{"formula": "KPrTe4", "sg": "P4/nbm, tetragonal", "case": "(100) facet, thickness t = 10.2 Å", "xc": "GAM", "remark": "doubtful: differences from other cells or methods may come from unequal k-meshes, smearings or other settings", "spin polarisation near the Fermi level [%]": 80.70}
{"formula": "CaPtZnAl2", "sg": "I4mm, tetragonal", "case": "O_{i}^{0} center, 25-atom simulation cell", "xc": "r2SCAN-L", "density of states within about 0.4 eV of the Fermi level [states/eV per atom]": 0.430}
{"formula": "La2Au4GaSi3", "sg": "C222, orthorhombic", "case": "In_{Si} center (4-fold site), substituted fraction x = 1/9", "xc": "r²SCAN", "density of states within about 0.4 eV of the Fermi level [states/eV per atom]": 0.331}
{"formula": "MgPd2As", "sg": "Pnma, orthorhombic", "xc": "GGA-PBEsol", "remark": "without LO-TO splitting", "highest zone-center phonon frequency [cm-1]": 257}
{"formula": "Pd2AgZn", "sg": "Fm-3m, cubic", "xc": "MS1", "density of states within about 0.4 eV of the Fermi level [states/eV per atom]": 0.224}
{"formula": "Sc4PdNi2Cu", "sg": "R-3m", "case": "Zn substituting for Pd, 1 in 4", "xc": "r2SCAN+SOC", "density of states within about 0.4 eV of the Fermi level [states/eV per atom]": 0.654}
{"formula": "Ag2CdSiSe2Te2", "sg": "Fmm2, orthorhombic", "case": "(110) facet, thickness t = 15.1 Å", "xc": "GGA-PBEsol", "surface energy [J/m2]": 0.32}
{"formula": "BaSr4Ca8", "sg": "C2/m, monoclinic", "case": "(100) facet, thickness t = 18.9 Å", "xc": "HSE", "work function [eV]": 2.71}